Simulation summary

gaseous Rh(thd)(CO), name: carbonyl(2,2,6,6-tetramethyl-3,5-heptanedionato)rhodium | binary-encounter-Bethe (BEB) theory on G0W0 levels//ωB97X-D3(BJ) (remark: not checked against measurements) | total electron-impact ionization cross section Q_ion(8 eV) 0.0749 Å² | total electron-impact ionization cross section Q_ion(10 eV) 1.07 Å² | total electron-impact ionization cross section Q_ion(12 eV) 2.60 Å² | total electron-impact ionization cross section Q_ion(15 eV) 6.70 Å² | total electron-impact ionization cross section Q_ion(20 eV) 15.9 Å² | total electron-impact ionization cross section Q_ion(30 eV) 29.4 Å²